Calculated properties

At the r²SCAN level, Ni8Ga2P in Immm shows a free-carrier plasma energy without interband screening of 3.75 eV, a minimum unscreened plasma energy over polarizations of 3.14 eV, an energy of the lowest plasmon mode of 17.70 eV, a plasmonic quality factor −ε1/ε2 at 633 nm of 0.39, an αs (opaque sample) of 37 % and a VLT (10 nm film) of 29 %.
According to r²SCAN, ZrTi4 in I4/m has a free-carrier plasma energy without interband screening of 3.43 eV, a minimum unscreened plasma energy over polarizations of 3.12 eV, an energy of the lowest plasmon mode of 9.14 eV, a plasmonic quality factor −ε1/ε2 at 633 nm of 0.17, an αs (opaque sample) of 37 % and a VLT (10 nm film) of 24 %.
At the r²SCAN level, La2Pd3P4 in P-4m2 shows a free-carrier plasma energy without interband screening of 3.47 eV, a minimum unscreened plasma energy over polarizations of 2.59 eV, an energy of the lowest plasmon mode of 15.77 eV, an αs (opaque sample) of 55 %, a VLT (10 nm film) of 36 % and an energy width ΔE of the hyperbolic window of 0.00 eV.
According to r²SCAN, Sc2NiAg in P4/mmm has a free-carrier plasma energy without interband screening of 5.58 eV, an energy of the lowest plasmon mode of 11.80 eV, a plasmonic quality factor −ε1/ε2 at 633 nm of 0.21, an αs (opaque sample) of 41 %, a VLT (10 nm film) of 50 % and an energy width ΔE of the hyperbolic window of 0.00 eV.
According to r²SCAN, Au2Zn2Ga in Pmmn has a free-carrier plasma energy without interband screening of 7.61 eV, a minimum unscreened plasma energy over polarizations of 6.36 eV, an energy of the lowest plasmon mode of 11.46 eV, a plasmonic quality factor −ε1/ε2 at 633 nm of 1.6, an αs (opaque sample) of 21 % and a VLT (10 nm film) of 31 %.
According to r²SCAN, Sc6PdPt5 in Cmmm has a free-carrier plasma energy without interband screening of 6.33 eV, a minimum unscreened plasma energy over polarizations of 6.23 eV, an energy of the lowest plasmon mode of 2.64 eV, a width of the transparency window above the plasmon of 0.00 eV, a plasmonic quality factor −ε1/ε2 at 633 nm of 0.82 and an αs (opaque sample) of 35 %.
According to r²SCAN, BaSr2Mg2In2 in R-3m has a free-carrier plasma energy without interband screening of 1.71 eV, a minimum unscreened plasma energy over polarizations of 1.62 eV, an energy of the lowest plasmon mode of 9.65 eV, a plasmonic quality factor −ε1/ε2 at 633 nm of 0.06, an αs (opaque sample) of 48 % and a VLT (10 nm film) of 31 %.
According to r²SCAN, Sr2YAu4Ga3 in P-4m2 has a free-carrier plasma energy without interband screening of 3.85 eV, a minimum unscreened plasma energy over polarizations of 2.93 eV, an energy of the lowest plasmon mode of 11.70 eV, a plasmonic quality factor −ε1/ε2 at 633 nm of 0.59, an αs (opaque sample) of 36 % and a VLT (10 nm film) of 28 %.
According to r²SCAN, La2Pt4ZnSb3 in P-4m2 has a free-carrier plasma energy without interband screening of 3.96 eV, a minimum unscreened plasma energy over polarizations of 3.34 eV, an energy of the lowest plasmon mode of 13.07 eV, an αs (opaque sample) of 48 %, a VLT (10 nm film) of 30 % and an energy width ΔE of the hyperbolic window of 0.00 eV.
At the r²SCAN level, ScAuSn in P63mc shows a free-carrier plasma energy without interband screening of 1.51 eV, a minimum unscreened plasma energy over polarizations of 1.06 eV, an energy of the lowest plasmon mode of 13.05 eV, an αs (opaque sample) of 49 %, a VLT (10 nm film) of 16 % and an energy width ΔE of the hyperbolic window of 0.00 eV.
According to r²SCAN, RhPd2Zn3Ga3 in P-62m has a free-carrier plasma energy without interband screening of 5.71 eV, a minimum unscreened plasma energy over polarizations of 4.89 eV, an energy of the lowest plasmon mode of 15.01 eV, a plasmonic quality factor −ε1/ε2 at 633 nm of 0.26, an αs (opaque sample) of 34 % and a VLT (10 nm film) of 28 %.
According to r²SCAN, MoSnSb in Fddd has a free-carrier plasma energy without interband screening of 3.00 eV, a minimum unscreened plasma energy over polarizations of 2.19 eV, an energy of the lowest plasmon mode of 18.00 eV, an αs (opaque sample) of 48 %, a VLT (10 nm film) of 23 % and an energy width ΔE of the hyperbolic window of 0.00 eV.
According to r²SCAN, Sr2PdZnAl6 in R-3 has a free-carrier plasma energy without interband screening of 3.36 eV, a minimum unscreened plasma energy over polarizations of 3.10 eV, an energy of the lowest plasmon mode of 12.05 eV, a plasmonic quality factor −ε1/ε2 at 633 nm of 0.12, an αs (opaque sample) of 39 % and a VLT (10 nm film) of 19 %.
According to r²SCAN, MgZr3Ti in C2/m has a free-carrier plasma energy without interband screening of 2.36 eV, a minimum unscreened plasma energy over polarizations of 1.76 eV, an energy of the lowest plasmon mode of 15.19 eV, a plasmonic quality factor −ε1/ε2 at 633 nm of 0.14, an αs (opaque sample) of 38 % and a VLT (10 nm film) of 18 %.
According to r²SCAN, BaRhSnGe in P4/nmm has a free-carrier plasma energy without interband screening of 4.89 eV, a minimum unscreened plasma energy over polarizations of 1.52 eV, an energy of the lowest plasmon mode of 10.94 eV, a plasmonic quality factor −ε1/ε2 at 633 nm of 0.50, an αs (opaque sample) of 44 % and a VLT (10 nm film) of 38 %.
At the r²SCAN level, ScRu5Al4 in P4/mmm shows a free-carrier plasma energy without interband screening of 6.38 eV, a minimum unscreened plasma energy over polarizations of 5.25 eV, an energy of the lowest plasmon mode of 2.06 eV, a width of the transparency window above the plasmon of 0.00 eV, a plasmonic quality factor −ε1/ε2 at 633 nm of 0.61 and an αs (opaque sample) of 35 %.
According to r²SCAN, CaAuAl in Pnma has a free-carrier plasma energy without interband screening of 4.03 eV, a minimum unscreened plasma energy over polarizations of 3.45 eV, an energy of the lowest plasmon mode of 12.63 eV, a plasmonic quality factor −ε1/ε2 at 633 nm of 0.30, an αs (opaque sample) of 37 % and a VLT (10 nm film) of 31 %.
At the r²SCAN level, Mg2Ir5AlB2 in P4/mbm shows a free-carrier plasma energy without interband screening of 4.77 eV, an αs (opaque sample) of 45 %, a VLT (10 nm film) of 33 % and an absorptive part ε2 of the interband dielectric function averaged from 800 to 2500 nm of 25.
At the r²SCAN level, Ir3Te4Se2 in C2/m shows a free-carrier plasma energy without interband screening of 1.80 eV, a minimum unscreened plasma energy over polarizations of 1.03 eV, an energy of the lowest plasmon mode of 20.45 eV, an interband transition threshold of 0.54 eV, an αs (opaque sample) of 53 % and a VLT (10 nm film) of 25 %.
According to r²SCAN, ZrCu2Zn3 in P63/mmc has a free-carrier plasma energy without interband screening of 4.40 eV, a minimum unscreened plasma energy over polarizations of 3.55 eV, an energy of the lowest plasmon mode of 13.90 eV, a plasmonic quality factor −ε1/ε2 at 633 nm of 0.42, an αs (opaque sample) of 39 % and a VLT (10 nm film) of 30 %.
At the r²SCAN level, YbCu4Ag in F-43m shows a free-carrier plasma energy without interband screening of 4.37 eV, an energy of the lowest plasmon mode of 9.90 eV, a plasmonic quality factor −ε1/ε2 at 633 nm of 0.52, an αs (opaque sample) of 33 %, a VLT (10 nm film) of 34 % and an absorptive part ε2 of the interband dielectric function averaged from 800 to 2500 nm of 42.
According to r²SCAN, BaPtAl3 in I4mm has a free-carrier plasma energy without interband screening of 4.82 eV, a minimum unscreened plasma energy over polarizations of 4.20 eV, an energy of the lowest plasmon mode of 12.04 eV, a plasmonic quality factor −ε1/ε2 at 633 nm of 0.74, an αs (opaque sample) of 35 % and a VLT (10 nm film) of 34 %.
According to r²SCAN, LaScPd2Sn2 in P-3m1 has a free-carrier plasma energy without interband screening of 3.82 eV, a minimum unscreened plasma energy over polarizations of 3.62 eV, an energy of the lowest plasmon mode of 12.63 eV, an αs (opaque sample) of 52 %, a VLT (10 nm film) of 32 % and an energy width ΔE of the hyperbolic window of 0.00 eV.
According to r²SCAN, Ti6AuC4 in Cmcm has a free-carrier plasma energy without interband screening of 2.83 eV, a minimum unscreened plasma energy over polarizations of 1.67 eV, an energy of the lowest plasmon mode of 11.44 eV, an αs (opaque sample) of 47 %, a VLT (10 nm film) of 28 % and an energy width ΔE of the hyperbolic window of 0.00 eV.
At the r²SCAN level, Y4AuTeS2 in P2/m shows a free-carrier plasma energy without interband screening of 2.98 eV, a minimum unscreened plasma energy over polarizations of 2.34 eV, an energy of the lowest plasmon mode of 15.57 eV, a plasmonic quality factor −ε1/ε2 at 633 nm of 0.41, an αs (opaque sample) of 50 % and a VLT (10 nm film) of 50 %.
At the r²SCAN level, Mn2CuGa4 in I4/mmm shows a free-carrier plasma energy without interband screening of 5.65 eV, a minimum unscreened plasma energy over polarizations of 5.58 eV, an energy of the lowest plasmon mode of 14.93 eV, a plasmonic quality factor −ε1/ε2 at 633 nm of 0.07, an αs (opaque sample) of 38 % and a VLT (10 nm film) of 28 %.
According to r²SCAN, SrLaPt2 in Amm2 has a free-carrier plasma energy without interband screening of 4.14 eV, a minimum unscreened plasma energy over polarizations of 3.60 eV, an energy of the lowest plasmon mode of 10.52 eV, an αs (opaque sample) of 52 %, a VLT (10 nm film) of 28 % and an energy width ΔE of the hyperbolic window of 0.00 eV.
According to r²SCAN, Ta2Fe in I4/mmm has a free-carrier plasma energy without interband screening of 4.64 eV, a minimum unscreened plasma energy over polarizations of 3.90 eV, an energy of the lowest plasmon mode of 21.38 eV, a plasmonic quality factor −ε1/ε2 at 633 nm of 0.01, an αs (opaque sample) of 39 % and a VLT (10 nm film) of 16 %.
According to r²SCAN, VMo4Al in C2/m has a free-carrier plasma energy without interband screening of 3.61 eV, a minimum unscreened plasma energy over polarizations of 3.27 eV, an energy of the lowest plasmon mode of 22.84 eV, an αs (opaque sample) of 38 %, a VLT (10 nm film) of 14 % and an energy width ΔE of the hyperbolic window of 0.00 eV.
According to r²SCAN, Sc2MgZn3 in P4/mmm has a free-carrier plasma energy without interband screening of 4.36 eV, a minimum unscreened plasma energy over polarizations of 4.28 eV, an energy of the lowest plasmon mode of 13.24 eV, a plasmonic quality factor −ε1/ε2 at 633 nm of 0.27, an αs (opaque sample) of 39 % and a VLT (10 nm film) of 25 %.
At the r²SCAN level, Pt2InGa in P21/m shows a free-carrier plasma energy without interband screening of 6.26 eV, a minimum unscreened plasma energy over polarizations of 4.93 eV, an energy of the lowest plasmon mode of 12.70 eV, a plasmonic quality factor −ε1/ε2 at 633 nm of 0.18, an αs (opaque sample) of 38 % and a VLT (10 nm film) of 30 %.
At the r²SCAN level, ZnAl8 in I4/mmm shows a free-carrier plasma energy without interband screening of 10.92 eV, a minimum unscreened plasma energy over polarizations of 10.78 eV, an energy of the lowest plasmon mode of 15.93 eV, a plasmonic quality factor −ε1/ε2 at 633 nm of 0.98, an αs (opaque sample) of 11 % and a VLT (10 nm film) of 6 %.